Simulation summary

## C₁₀H₁₄MgN₄O₈ (P1̄, No. 2), at 3 GPa
r2SCAN+D3(BJ) results
remark: doubtful
hole conductivity effective mass (directional harmonic mean): 3.720 m_e

## IrSbTe (P2₁3, No. 198)
GGA-PBEsol results
hole conductivity effective mass (directional harmonic mean): 0.274 m_e

## Al₄ZrTi₂O₁₂ (R3̄, No. 148), +3% uniaxial strain along [11-20]
r²SCAN results
remark: doubtful
hole conductivity effective mass (directional harmonic mean): 1.340 m_e

## In₂GaAlP₄ (R3m, No. 160), +1.6% biaxial strain in the (0001) plane
r²SCAN results
hole conductivity effective mass (directional harmonic mean): 0.237 m_e
strain energy per atom: 5.688 meV/atom
average in-plane stress (σ_xx + σ_yy)/2 (tensile > 0): 2.498 GPa

## lithium metatantalate (Pnma, No. 62), at 3 GPa
SG4 results
hole conductivity effective mass (directional harmonic mean): 2.915 m_e

## C4H9N7 (P21/m)
r2SCAN+rVV10 results
remark: doubtful
hole conductivity effective mass (directional harmonic mean): 7.563 m_e

## C₇H₅IO₂ (P2₁, No. 4), at 1.5 GPa
r2SCAN+D3(BJ) results
remark: doubtful
hole conductivity effective mass (directional harmonic mean): 1.446 m_e

## LaCsSe₂ (R3̄m, No. 166)
GGA-PBEsol results
hole conductivity effective mass (directional harmonic mean): 0.617 m_e
Voigt–Reuss–Hill shear modulus: 18.82 GPa
E_VRH: 47.77 GPa
C11: 61.83 GPa
C12: 19.48 GPa

## HfZrN2O (I4mm)
r²SCAN results
remark: doubtful
hole conductivity effective mass (directional harmonic mean): 0.600 m_e

## Na2MnS2 (Ibam)
r²SCAN results
remark: not the ground state
hole conductivity effective mass (directional harmonic mean): 0.938 m_e
Voigt–Reuss–Hill shear modulus: 13.98 GPa
E_VRH: 36.78 GPa
largest local spin magnetic moment μ_spin: 4.321 μB
Voigt-Reuss-Hill Poisson ratio ν_VRH: 0.316
polycrystalline longitudinal sound velocity: 4.562 km s⁻¹

## Si₂H₂Cl₄ (P2₁/c, No. 14), +1% uniaxial strain along [001]
rVV10 results
remark: doubtful
hole conductivity effective mass (directional harmonic mean): 2.627 m_e

## ScCsMo₂O₈ (P3̄m1, No. 164)
HSE results
remark: doubtful
hole conductivity effective mass (directional harmonic mean): 3.388 m_e

## Co₄AsP₃O₄ (Cm, No. 8)
r²SCAN results
remark: doubtful
hole conductivity effective mass (directional harmonic mean): 3.727 m_e

## NaAgGaAlO₄ (C2, No. 5)
GGA-PBEsol results
hole conductivity effective mass (directional harmonic mean): 3.184 m_e
E − E(I4̄ order, 100% unlike pairs): -2.837 meV/atom

## PbZrO3 (R-3c), +1.5% shear strain between [1-100] and [0001]
WC results
hole conductivity effective mass (directional harmonic mean): 0.758 m_e

## ZrS₂O₈ (C2/m, No. 12)
r2SCAN+rVV10 results
hole conductivity effective mass (directional harmonic mean): 4.500 m_e
median ħω of optical transitions: 11.11 eV

## C₆H₄BrNO₂ (P1, No. 1), at 2 GPa
r2SCAN+D3(BJ) results
remark: doubtful
hole conductivity effective mass (directional harmonic mean): 2.235 m_e

## SrCaY₄O₈ (F4̄3m, No. 216)
r²SCAN results
hole conductivity effective mass (directional harmonic mean): 1.618 m_e

## C2Cl16Si6 (P-1), at 4.5 GPa
LDA results
remark: doubtful
hole conductivity effective mass (directional harmonic mean): 2.382 m_e

## SnSbSe (Pnna, No. 52)
rev-vdW-DF2 results
remark: doubtful
hole conductivity effective mass (directional harmonic mean): 0.368 m_e

## rubidium lead tribromide (Pnma, No. 62)
SCAN results
hole conductivity effective mass (directional harmonic mean): 1.494 m_e

## SrSn₃Ti₄O₁₂ (Amm2, No. 38), at 4 GPa
r²SCAN results
hole conductivity effective mass (directional harmonic mean): 0.641 m_e

## RbLiCuAs (P2₁/m, No. 11), +1% biaxial strain in the (001) plane
r²SCAN results
hole conductivity effective mass (directional harmonic mean): 0.304 m_e
strain energy per atom: 0.727 meV/atom
average in-plane stress (σ_xx + σ_yy)/2 (tensile > 0): 0.465 GPa

## Cd₃MgS₂Te₂ (Pmm2, No. 25), +0.8% biaxial strain in the (100) plane
BLYP+D3 results
hole conductivity effective mass (directional harmonic mean): 0.284 m_e
strain energy per atom: 0.806 meV/atom
average in-plane stress (σ_xx + σ_yy)/2 (tensile > 0): 0.558 GPa

## C10H4Cl2N2S (P-1)
LDA results
hole conductivity effective mass (directional harmonic mean): 2.035 m_e

## CdIn₄P₄S (R3m, No. 160)
GGA-PBEsol results
hole conductivity effective mass (directional harmonic mean): 0.137 m_e

## LiCd₂GaTe₄ (I4̄2m, No. 121), on the lattice of LiCd2InTe4
mTASK results
hole conductivity effective mass (directional harmonic mean): 0.374 m_e

## BaSrScFeO₆ (F4̄3m, No. 216)
r2SCAN+rVV10 results
remark: not the ground state; doubtful
hole conductivity effective mass (directional harmonic mean): 1.235 m_e

## 1T-PtS2 (P-3m1), +4.5% shear strain between [11-20] and [0001]
r²SCAN results
remark: doubtful
hole conductivity effective mass (directional harmonic mean): 0.529 m_e

## AgYS₂ (Amm2, No. 38)
TASK results
remark: doubtful
hole conductivity effective mass (directional harmonic mean): 1.786 m_e

## CClAs (I4mm, No. 107), at 1.5 GPa
r2SCAN+D3(BJ) results
remark: doubtful
hole conductivity effective mass (directional harmonic mean): 0.980 m_e

## Cs4Au2AsP (Amm2), -2.4% uniaxial strain along [100], other dimensions held
GGA-PBEsol results
hole conductivity effective mass (directional harmonic mean): 0.762 m_e
strain energy per atom: 1.557 meV/atom
uniaxial tensile stress (negative in compression): -0.606 GPa